When monoclinic Ag2Al2CdHg3S8 in C2, monoclinic is calculated with PET-OMat-S (machine-learned potential), the atomic volume is 24 Å³ per atom. When tetragonal Pt3Rh2 in I4/mmm, tetragonal is calculated with DFT-r2SCAN, the heat of formation is 0.0 eV per atom. We ran DFT-PBEsol on Vac_H (q = 0) (site 2 of 2) in orthorhombic GeH3K in Pmn21, orthorhombic (40-atom supercell) and found that its total magnetic moment per cell is 1 Bohr magnetons and its maximum local spin moment is 0.067 Bohr magnetons. When triclinic Br13Cs6Li9S2 in P1, triclinic (distant pair) is calculated with HISS (remark: doubtful: it includes the strain energy of another functional's geometry), the pair interaction energy (negative = attractive) is 0.004 eV. When monoclinic Ge4Hf2O15SSn2 in Cm, monoclinic (dopants on nearby sites) is calculated with DFT-HSE06 (remark: doubtful: it includes the strain energy of another functional's geometry), the pair interaction energy (negative = attractive) is -1.021 eV. We ran DFT (LDA) on a neutral Br vacancy in Ag2RhBr6 in P-31m (27-atom cell, from the pure elements) and found that its ΔEf is 2.1 eV. When a two-dimensional structure of monoclinic HfPt2S3Se3 in Cm, monoclinic (2L) is calculated with r²SCAN+D3(BJ) (remark: doubtful), the EA is 5.1 eV. When Zn_Ni in tetragonal As2NiSrV in I-4m2, tetragonal (substitution level 1/5) is calculated with PET-OMat-S (machine-learned potential), the substitutional energy is 0.7 eV.